Simulation summary

Q: What does transition-state theory with Eckart tunneling on PBE0-D3(BJ)//ωB97X-D3(BJ) give for RhCl(CO)2 + Si2H6 → RhH(CO)2 + SiH3SiH2Cl (gas-phase ligand exchange) (remark: not checked against measurements; one step's saddle wasn't found in DFT; overstated, as the saddle lies below the reactants; the pair may be trapped as a complex)?
A: The log10 k at 100 °C (high-pressure limit, k in cm³ molecule⁻¹ s⁻¹) is -9.5, the log10 k at 200 °C (high-pressure limit, k in cm³ molecule⁻¹ s⁻¹) is -9.6, the log10 k at 300 °C (high-pressure limit, k in cm³ molecule⁻¹ s⁻¹) is -10.1 and the log10 k at 400 °C (high-pressure limit, k in cm³ molecule⁻¹ s⁻¹) is -10.7.

Task: estimate the HSE06 result for lanthanum on the aluminum site in α-alumina (charge +2, spin 1, about C1 symmetry, nucleus: Al with 6 O at 1.84 to 1.98 Å, 1.88 Å from the atom with the most spin).
Answer: spin-up minus spin-down electron count in the atom's Voronoi cell -0.005 electrons, s-orbital spin population in the atom's PAW sphere -0.002 electrons, atomic p spin population ρp (PAW sphere) -0.003 electrons and atomic d spin population ρd (PAW sphere) -0.001 electrons

Task: estimate the ωB97M-V/SMD//B3LYP-D4 with 12 explicit outer waters result for the loss of H⁺ and H2O from [Ga(C4H5O6)(H2O)5]²⁺ to give [Ga(C4H4O6)(H2O)4]⁺ in aqueous solution (ligand, in any protonation state: L-tartrate) (remark: this method missed its lab check; the method's mean absolute error on like measurements is 1.6 log units).
Answer: pK_a at 25 °C 0.9 and standard free energy of reaction (ΔG°_r, 25 °C) 5.0 kJ mol⁻¹

Q: What does scalar-relativistic PBE0 give for an isolated neutral Mg–Lu atom pair (ΔE = E_pair − ΣE_atom, lowest electronic state identified) (remark: not checked against measurements)?
A: The interaction energy at a separation of 2 Å is 3.727 eV, the interaction energy at a separation of 2.2 Å is 2.030 eV, the interaction energy at a separation of 2.4 Å is 1.086 eV, the interaction energy at a separation of 2.6 Å is 0.291 eV, the interaction energy at a separation of 2.8 Å is -0.141 eV and the interaction energy at a separation of 3 Å is -0.341 eV.

Task: estimate the r2SCAN+rVV10 result for oxygen-doped wurtzite AlN (6.25% of the anion sites) with 2.08% compensating cation vacancies (Al47N45O3 cell at its equilibrium lattice parameters).
Answer: effective number of nearest neighbors of Al 4.0, average bond distance of Al to its bonded neighbors 1.882 Å, effective number of nearest neighbors of N 4.0, average bond distance of N to its bonded neighbors 1.886 Å, effective number of nearest neighbors of O 3.0 and average bond distance of O to its bonded neighbors 1.818 Å

Task: estimate the PBEsol result for Ta on B's site in zinc-blende BP [F-43m] (charge +2, Ta relaxed off the site) (remark: from a small supercell, whose images affect the defect strongly).
Answer: smallest eigenvalue of the on-site force-constant matrix of Ta 10.3 eV/Å², on-site IFC of Ta (intermediate axis) 31.8 eV/Å² and on-site force constant of Ta along the stiffest direction 31.8 eV/Å²

Task: estimate the RPBE on rescaled r2SCAN geometries result for a freestanding 1.16 nm (100) film of iridium [Fm-3m, cubic] (6 layers of atoms, upper face decorated with ordered nitrogen adatoms (6.7 nm⁻²), J ∥ [011], T = 300 K) (remark: not checked against measurements).
Answer: ballistic conductance per unit width 18.8 G₀/nm, G_ballistic/A 1.25 ×10¹⁵ S/m², Sharvin conductance per unit area relative to the bulk value 0.627, ratio of electrical conductivity to that of the bulk for a common constant relaxation time 0.411 and ballistic conductance normalized to the clean-film value in the same crystallographic direction 0.744

Q: What does r2SCAN+rVV10 give for S-covered Cu(110) at a coverage of 16.7 S atoms/nm², starting from the clean surface (0.72 nm² supercell) (remark: a rebuilt layer, which a real surface needn't reach)?
A: The mean Bader charge before modification of surface Cu bonded to 1 S of the added atoms is 0.01 e, the ⟨q_Bader⟩ after modification, surface Cu coordinated by 1 added S is 0.10 e, the mean Cu–Cu back-bond length before modification, for back bonds that stay intact, surface Cu bonded to 1 of the added S is 2.519 Å and the mean d(Cu–Cu) of intact back bonds, post-modification, surface Cu with 1 added S is 2.526 Å.